HSE06 gives Re on Mo's site beside an adatom of H in free-standing monolayer 2H-MoTe2 (remark: the same atoms are lower as another defect; such sites, shapes and spins missed their lab check) a shortest Re–Te interatomic distance at charge 0 of 2.63 angstrom, a Bader charge on Re (q = 0) of 0.16 e, a shortest H–Mo interatomic distance at charge 0 of 1.72 angstrom, a vertical distance of H above the outermost atomic plane, charge 0 of 0.04 angstrom, a Bader charge on H (q = 0) of -0.22 e and a total magnetic moment (spin only) in charge state -1 of 1 μB.

HSE06 predicts that Re at the Zn position in cubic zinc telluride (ZnTe) in No. 216 has a distance between Re and its nearest neighbor Te in the +1 charge state of 2.58 angstrom, a displacement of Re from the lattice site in charge state +1 of 0.05 angstrom, a distance between Re and its nearest neighbor Te in the 0 charge state of 2.71 angstrom, a displacement of Re from the lattice site in charge state 0 of 0.03 angstrom, a distance between Re and its nearest neighbor Te in the -1 charge state of 2.64 angstrom and a displacement of Re from the lattice site in charge state -1 of 0.02 angstrom.